crystal, space group, method, result
Al8Mn4Dy, I4/mmm, DFT (r2SCAN), nearest-neighbour Mn–Mn distance 2.54 angstrom; shortest Mn–Al bond length 2.57 angstrom; shortest Dy–Al bond length 3.04 angstrom
TlSr2Si2, Cmmm, DFT (r2SCAN), nearest-neighbour Si–Si distance 2.38 angstrom; shortest Sr–Si bond length 3.23 angstrom; shortest Tl–Si bond length 3.27 angstrom
InSbO3, R3m, DFT (r2SCAN), shortest Sb–O bond length 2.00 angstrom; shortest In–O bond length 2.09 angstrom
NiTlSbS3, P2_1/m, r²SCAN+rVV10, shortest Ni–S bond length 2.23 angstrom; shortest Sb–S bond length 2.45 angstrom; shortest Tl–S bond length 3.12 angstrom
SnGa, Pmmn, DFT (r2SCAN), shortest Ga–Sn bond length 2.93 angstrom
HfBa2Se3S, Immm, r²SCAN+rVV10, shortest Hf–S bond length 2.47 angstrom; shortest Hf–Se bond length 2.57 angstrom; shortest Ba–Se bond length 3.20 angstrom
EuYbCd2Sn2, P3m1, DFT (r2SCAN), shortest Cd–Sn bond length 2.90 angstrom; shortest Yb–Cd bond length 3.19 angstrom; shortest Eu–Cd bond length 3.25 angstrom
UCa2Tl3Te6, C2/m, r²SCAN+rVV10, shortest U–Te bond length 3.00 angstrom; shortest Ca–Te bond length 3.16 angstrom; shortest Tl–Te bond length 3.38 angstrom
CsRb(O2)2, C2/m, DFT (r2SCAN), nearest-neighbour O–O distance 1.33 angstrom; shortest Rb–O bond length 2.87 angstrom; shortest Cs–O bond length 2.98 angstrom
AgAu2Ge, P4/mmm, DFT (r2SCAN), nearest-neighbour Au–Au distance 2.86 angstrom; shortest Ag–Ge bond length 2.87 angstrom; shortest Au–Ge bond length 2.87 angstrom
MgAgGa6, Cmmm, DFT (r2SCAN), nearest-neighbour Ga–Ga distance 2.65 angstrom; shortest Ag–Ga bond length 2.70 angstrom; shortest Mg–Ga bond length 2.90 angstrom
W4VO12, Fmmm, r²SCAN+U, shortest W–O bond length 1.89 angstrom; shortest V–O bond length 2.22 angstrom